DFT results

ordered Sn0.5Si0.5O2 (Pc), neutral Sn vacancy defect, 24 atoms per supercell, pure elements as reference | r2SCAN meta-GGA | formation energy 10.04 eV
ordered Cs0.5K0.5Cl (P2_1/m), neutral Cl vacancy defect (7-fold site), 32 atoms per supercell, pure elements as reference | MACE-MPA-0 (machine-learned potential) | formation energy 3.23 eV